hybrid DFT (HSE06) predicts that the (001) C2 Nb1 Ta1 surface in I41/amd, #141 (11.1 Å thick film) (remark: doubtful: it includes the strain energy of another functional's geometry) has a surface energy per unit area of 1.69 J/m².
PET-OMat-S (machine-learned potential) predicts that Mg1 Sc1 Sn1 Zr5 in Amm2, #38 has a compression modulus of 85 GPa.
DFT (r2SCAN) predicts that Vac_La× in Ca1 Ir1 La1 in Pnma, #62 (24-atom cell, chemical potentials of the pure elements) has a formation enthalpy of 2.57 eV.
HSE03 predicts that the (110) Cu1 Rh1 Ti1 surface in I4mm, #107 (4.4 Å thick film) has a calculated Eg of 0.00 eV.
DFT (r2SCAN) gives Ag2 Pd1 Y3 in P4/mmm, #123 an enthalpy of formation of -0.53 eV atom⁻¹.
hybrid DFT (HSE06) predicts that the (11-20) Al4 Cu2 Ni3 Pt1 surface in P3m1, #156 (6.0 Å thick film) has a calculated Eg of 0.00 eV.
SevenNet-0 (machine-learned potential) predicts that Co_Cu in Cu2 Ga1 Te4 Zn1 in I-42m, #121 (1 out of 8) has an energy of substitution of 0.43 eV.
hybrid DFT (HSE06) gives the (11-20) Al6 Cu2 Ru1 surface in P-3m1, #164 (8.1 Å thick film) a calculated Eg of 0.00 eV.
DFT (PBEsol) gives Ge substituting for Sb in Rb2SbF5 in Cmcm (1 in 4) a total spin magnetic moment of the cell of 1 μB and a maximum atom-resolved spin moment of 0.179 μB.
DFT (LDA) gives the (110) Al1 Cr1 surface in Imma, #74 (8.6 Å thick film) (remark: doubtful) a work function of 4.19 eV.
r2SCAN+D3(BJ) gives a sheet of Sb2S3 in P-1 (2 layers) an EA of 3.31 eV.
hybrid DFT (HSE06) predicts that the (100) surface of Hf5NbIn2 in I4/mmm (6.5 Å film) has a calculated Eg of 0.00 eV.
MACE-MPA-0 (machine-learned potential) gives Al4 La1 Y5 in P4/mmm, #123 a compression modulus of 55 GPa.
r2SCAN+SOC predicts that the (11-20) F6 Sr1 Ti1 surface in R-3m, #166 (7.2 Å thick film) (remark: doubtful: it includes the strain energy of another functional's geometry) has a surface energy per unit area of 0.17 J/m².
DFT (PBEsol) predicts that Ag1 Al6 Ni1 Ru2 in C2, #5 has a DOS within ~0.4 eV of EF of 0.214 states/eV per atom.
PET-OMat-S (machine-learned potential) predicts that As4 Cd1 In2 Si1 in I-42m, #121 has an enthalpy of formation of -0.17 eV atom⁻¹.